Task: estimate the rev-vdW-DF2 result for an ordered monolayer of the silanetriol C10H7F17O3Si (O-H* + R-Si(OH)3 → O-Si(OH)2R* + H2O, R = 1H,1H,2H,2H-perfluorodecyl) on hydroxylated rutile SnO2(110), with 4.7 terminal OH and 4.7 bridging OH per nm² (2.33 molecules per nm², 1 per cell) (remark: this kind of calculation missed its lab check; sensitive to the slab's thickness; such changes were mostly too negative; the silanes aren't cross-linked).
Answer: change in work function on coating (the step in the vacuum level, with no band bending) 1.35 eV

Q: What does BEEF-vdW on rev-vdW-DF2 geometries give for an ordered monolayer of the thiol C11H25NS (R-SH → RS* + H*, R = 11-aminoundecyl, H* on a surface anion) on bare (001)-oriented monoclinic HfO2 surface (molecular coverage 2.53 nm⁻², 2 per periodic cell) (remark: this kind of calculation missed its lab check; such changes were mostly too negative; the surface may rebuild to a lower form)?
A: The change in work function on coating (the step in the vacuum level, with no band bending) is -0.67 eV.

Q: What does r²SCAN+rVV10 on rev-vdW-DF2 geometries give for an ordered monolayer of the thiol C6H6S (R-SH → RS* + H*, R = phenyl, H* on a surface anion) on bare AlN(10-10) surface (molecular coverage 3.24 nm⁻², 1 per periodic cell) (remark: this kind of calculation missed its lab check; such changes were mostly too negative)?
A: The change in work function on coating (the step in the vacuum level, with no band bending) is -0.42 eV.

Task: estimate the r²SCAN+rVV10 on rev-vdW-DF2 geometries result for an ordered monolayer of the carboxylic acid C9H18O2 (R-COOH → RCOO* + ½ H2, R = octyl) on (110) face of bare tungsten (molecular coverage 4.72 nm⁻², 1 per periodic cell) (remark: this kind of calculation missed its lab check; such changes were mostly too negative; a carboxylate has bent over, and binds through its carbon too).
Answer: change in work function on coating -1.29 eV

Task: estimate the r²SCAN+rVV10 on rev-vdW-DF2 geometries result for an ordered monolayer of the sulfonic acid C12H26O3S (R-SO3H → RSO3* + H*, R = dodecyl, H* on a surface anion) on bare tetragonal SrTiO3(001), SrO-ended (molecular coverage 2.2 nm⁻², 2 per periodic cell) (remark: this kind of calculation missed its lab check; such changes were mostly too negative).
Answer: change in work function on coating (the step in the vacuum level, with no band bending) 1.01 eV

Task: estimate the r²SCAN+rVV10 on rev-vdW-DF2 geometries result for an ordered monolayer of the carboxylic acid C13H10O2 (R-COOH → RCOO* + ½ H2, R = biphenyl-4-yl) on (0001) face of bare cobalt (molecular coverage 3.81 nm⁻², 2 per periodic cell) (remark: this kind of calculation missed its lab check; such changes were mostly too negative).
Answer: change in work function on coating -1.70 eV

Task: estimate the r²SCAN+rVV10 on rev-vdW-DF2 geometries result for an ordered monolayer of the carboxylic acid C7H6O2 (R-COOH → RCOO* + H*, R = phenyl, H* on a surface anion) on bare monoclinic ZrO2(001) (2.48 molecules per nm², 2 per cell) (remark: this kind of calculation missed its lab check; such changes were mostly too negative; the surface may rebuild to a lower form; includes a rearrangement of the surface).
Answer: change in work function on coating (the step in the vacuum level, with no band bending) -1.82 eV

Task: estimate the optB88-vdW on rev-vdW-DF2 geometries result for an ordered monolayer of the thiol C7H8S (R-SH → RS* + ½ H2, R = benzyl) on bare Mo(110) (4.09 molecules per nm², 2 per cell) (remark: this kind of calculation missed its lab check; such changes were mostly too negative; noisy by about 0.05 eV).
Answer: change in work function on coating -1.43 eV

Task: estimate the BEEF-vdW on rev-vdW-DF2 geometries result for an ordered monolayer of the phosphonic acid C2H7O3P (R-PO(OH)2 → RPO3H* + ½ H2, R = ethyl) on (110) face of bare tantalum (molecular coverage 4.35 nm⁻², 1 per periodic cell) (remark: this kind of calculation missed its lab check; such changes were mostly too negative).
Answer: change in work function on coating -2.48 eV

Task: estimate the rev-vdW-DF2 result for an ordered monolayer of the amine C8H19N (R-NH2 → RNH2*, R = octyl) on bare TiC(100) surface (molecular coverage 3.57 nm⁻², 1 per periodic cell) (remark: this kind of calculation missed its lab check; such changes were mostly too negative).
Answer: change in work function on coating -1.98 eV

Task: estimate the rev-vdW-DF2 result for an ordered monolayer of the phosphonic acid C11H23O3P (R-PO(OH)2 → RPO3H* + ½ H2, R = undec-10-enyl) on (111) face of bare platinum (molecular coverage 4.28 nm⁻², 2 per periodic cell) (remark: this kind of calculation missed its lab check; such changes were mostly too negative).
Answer: change in work function on coating -1.90 eV

Task: estimate the r²SCAN+rVV10 on rev-vdW-DF2 geometries result for an ordered monolayer of the carboxylic acid C11H5F17O2 (R-COOH → RCOO* + ½ H2, R = 1H,1H,2H,2H-perfluorodecyl) on bare ZrN(100) surface (molecular coverage 3.18 nm⁻², 2 per periodic cell) (remark: this kind of calculation missed its lab check; such changes were mostly too negative).
Answer: change in work function on coating 1.23 eV

Q: What does r²SCAN+rVV10 on rev-vdW-DF2 geometries give for an ordered monolayer of the sulfonic acid C8H18O3S (R-SO3H → RSO3* + ½ H2, R = octyl) on (111) face of bare rhodium (molecular coverage 3.22 nm⁻², 1 per periodic cell) (remark: this kind of calculation missed its lab check; such changes were mostly too negative)?
A: The change in work function on coating is -2.20 eV.

Task: estimate the rev-vdW-DF2 result for an ordered monolayer of the phosphonic acid C8H19O3P (R-PO(OH)2 → RPO3* + H2, R = octyl) on (111) face of bare silver (molecular coverage 3.47 nm⁻², 1 per periodic cell) (remark: this kind of calculation missed its lab check; such changes were mostly too negative).
Answer: change in work function on coating 0.16 eV

Q: What does r²SCAN+rVV10 on rev-vdW-DF2 geometries give for an ordered monolayer of the phosphonic acid C11H23O3P (R-PO(OH)2 → RPO3H* + ½ H2, R = undec-10-enyl) on (111) face of bare gold (molecular coverage 3.43 nm⁻², 1 per periodic cell) (remark: this kind of calculation missed its lab check; such changes were mostly too negative; without the herringbone reconstruction)?
A: The change in work function on coating is -0.51 eV.

Q: What does BEEF-vdW on rev-vdW-DF2 geometries give for an ordered monolayer of the alkene C14H25F3 (Ge-H* + R-CH=CH2 → Ge-CH2CH2R*, R = 12,12,12-trifluorododecyl) on H:Ge(100)-(2×1) with one Ge–H bond per dimer atom (molecular coverage 3.13 nm⁻², 2 per periodic cell) (remark: this kind of calculation missed its lab check; such changes were mostly too negative)?
A: The change in work function on coating (the step in the vacuum level, with no band bending) is 0.36 eV.

Q: What does optB88-vdW on rev-vdW-DF2 geometries give for an ordered monolayer of the thiol C6H6S (R-SH → RS* + H*, R = phenyl, H* on a surface anion) on bare anatase TiO2(101) slab (molecular coverage 5.17 nm⁻², 2 per periodic cell) (remark: this kind of calculation missed its lab check; such changes were mostly too negative; not every molecule is bonded to the surface; protons moved, so the layer isn't quite the equation's product)?
A: The change in work function on coating (the step in the vacuum level, with no band bending) is -1.35 eV.

Q: What does rev-vdW-DF2 give for an ordered monolayer of the carboxylic acid C11H5F17O2 (R-COOH → RCOO* + H*, R = 1H,1H,2H,2H-perfluorodecyl, H* on a surface anion) on bare MgO(100) surface (molecular coverage 2.84 nm⁻², 1 per periodic cell) (remark: this kind of calculation missed its lab check; such changes were mostly too negative)?
A: The change in work function on coating (the step in the vacuum level, with no band bending) is 2.09 eV.

Q: What does r²SCAN+rVV10 on rev-vdW-DF2 geometries give for an ordered monolayer of the carboxylic acid C19H38O2 (R-COOH → RCOO* + H*, R = octadecyl, H* on a surface anion) on clean h-La2O3(0001) surface (molecular coverage 3.74 nm⁻², 2 per periodic cell) (remark: this kind of calculation missed its lab check; such changes were mostly too negative; includes a rearrangement of the surface)?
A: The change in work function on coating (the step in the vacuum level, with no band bending) is -0.94 eV.

Task: estimate the BEEF-vdW on rev-vdW-DF2 geometries result for an ordered monolayer of the alkyne C10H18 (R-C≡CH → RCC* + ½ H2, R = octyl) on (111) face of bare aluminum (molecular coverage 4.15 nm⁻², 2 per periodic cell) (remark: this kind of calculation missed its lab check; such changes were mostly too negative; a thicker slab binds a little more weakly).
Answer: change in work function on coating -1.17 eV

Q: What does r²SCAN+rVV10 on rev-vdW-DF2 geometries give for an ordered monolayer of the phosphonic acid C4H11O3P (R-PO(OH)2 → RPO3H* + H*, R = butyl, H* on a surface anion) on clean (1-102) facet of α-phase Al2O3 (molecular coverage 4.11 nm⁻², 1 per periodic cell) (remark: this kind of calculation missed its lab check; such changes were mostly too negative)?
A: The change in work function on coating (the step in the vacuum level, with no band bending) is -1.14 eV.

Task: estimate the rev-vdW-DF2 result for an ordered monolayer of the thiol C4H10S (R-SH → RS* + ½ H2, R = butyl) on bare NiAl(110) surface (molecular coverage 4.33 nm⁻², 1 per periodic cell) (remark: this kind of calculation missed its lab check; such changes were mostly too negative).
Answer: change in work function on coating -1.29 eV

Q: What does optB88-vdW on rev-vdW-DF2 geometries give for an ordered monolayer of the aminosilane C14H16F17NSi (O-H* + R-SiMe2(NMe2) → O-SiMe2R* + HNMe2, R = 1H,1H,2H,2H-perfluorodecyl) on Si(111), with one OH on each top Si atom (molecular coverage 3.13 nm⁻², 2 per periodic cell) (remark: this kind of calculation missed its lab check; such changes were mostly too negative)?
A: The change in work function on coating (the step in the vacuum level, with no band bending) is 0.74 eV.

Task: estimate the r²SCAN+rVV10 on rev-vdW-DF2 geometries result for an ordered monolayer of the carboxylic acid C7H6O2 (R-COOH → RCOO* + H*, R = phenyl, H* on a surface anion) on uncoated rutile-phase GeO2(110) (molecular coverage 4.2 nm⁻², 3 per periodic cell) (remark: this kind of calculation missed its lab check; sensitive to the slab's thickness; such changes were mostly too negative).
Answer: change in work function on coating (the step in the vacuum level, with no band bending) -2.89 eV